Simulation summary

TPSS gives Nb2WV3C3 (space group R3) (remark: doubtful: the average over energy may be far from the value at the Fermi level itself, and can even change the other way) an electronic density of states near the Fermi level (within about 0.4 eV) of 0.507 states/eV per atom.

PBEsol predicts that ordered Pd$_2$Ge$_{0.5}$Si$_{0.5}$ (space group P$\bar{6}$) has an electronic density of states near the Fermi level (within about 0.4 eV) of 0.237 states/eV per atom.

PBE predicts that substitutional As on the Ge site in ordered TiTaSi$_{1.5}$Ge$_{0.5}$ (space group Pm) (on 1 of 4 sublattice sites) has an electronic density of states near the Fermi level (within about 0.4 eV) of 0.579 states/eV per atom.

r2SCAN gives substitutional Al on the Ir site in Na$_2$IrO$_3$ (space group C2/m) (25% Al substitution) (remark: doubtful) an electronic density of states near the Fermi level (within about 0.4 eV) of 0.343 states/eV per atom, a spin polarization near the Fermi level of -38.74 % and a total magnetic moment per cell of 2.712 μ_B.

PBEsol gives Pd substituting for Ag (next to 12 Ag) in Ag3Cu2In (space group P-6m2) (1 in 12) an electronic density of states near the Fermi level (within about 0.4 eV) of 0.280 states/eV per atom.

PBEsol gives substitutional Hf on the Ti site (site 2 of 2) in Ti$_3$MoSi$_8$ (space group C2) (on 1 of 15 sublattice sites) an electronic density of states near the Fermi level (within about 0.4 eV) of 0.409 states/eV per atom.

PBEsol predicts that CGe$_4$Si$_7$ (space group Cm) has an electronic density of states near the Fermi level (within about 0.4 eV) of 0.111 states/eV per atom.

PBE gives Nb$_8$CN$_7$ (space group P$\bar{3}$m1) an electronic density of states near the Fermi level (within about 0.4 eV) of 0.276 states/eV per atom.

PBE+rVV10L gives Y$_3$FeCu (space group P6$_3$/m) an electronic density of states near the Fermi level (within about 0.4 eV) of 1.083 states/eV per atom, a spin polarization near the Fermi level of -11.31 % and a max. atomic spin moment m$_s$ of 0.795 μ_B.

r2SCAN predicts that substitutional Cu on the Ni site in FeNiB$_2$ (space group I$\bar{4}$m2) (10% Cu substitution) has an electronic density of states near the Fermi level (within about 0.4 eV) of 0.422 states/eV per atom, a spin polarization near the Fermi level of -2.87 %, a total magnetic moment per cell of 14.87 μ_B and a max. atomic spin moment m$_s$ of 1.550 μ_B.

r2SCAN predicts that a neutral Li interstitial in TaSiC2 (space group R3m) (28-atom cell) has an electronic density of states near the Fermi level (within about 0.4 eV) of 0.259 states/eV per atom.

PBE predicts that substitutional As on the Ge site in CaGaGe (space group P6$_3$/mmc) (on 1 of 12 sublattice sites) has an electronic density of states near the Fermi level (within about 0.4 eV) of 0.241 states/eV per atom.

PBEsol predicts that a neutral Ti vacancy in Ti2SiGe (space group P-6m2) (36-atom cell) has an electronic density of states near the Fermi level (within about 0.4 eV) of 0.613 states/eV per atom.

PBEsol predicts that substitutional Au on the Rh site in RhCuAl$_4$ (space group I422) (on 1 of 4 sublattice sites) has an electronic density of states near the Fermi level (within about 0.4 eV) of 0.390 states/eV per atom.

LDA (VWN) gives ZnNi$_3$O$_4$ (space group Pm$\bar{3}$m) (remark: not the ground state) an electronic density of states near the Fermi level (within about 0.4 eV) of 0.731 states/eV per atom and a max. atomic spin moment m$_s$ of 0.000 μ_B.

LDA predicts that substitutional In on the Mo site in TaMoS$_2$Se$_2$ (space group P$\bar{6}$m2) (on 1 of 4 sublattice sites) has an electronic density of states near the Fermi level (within about 0.4 eV) of 0.614 states/eV per atom.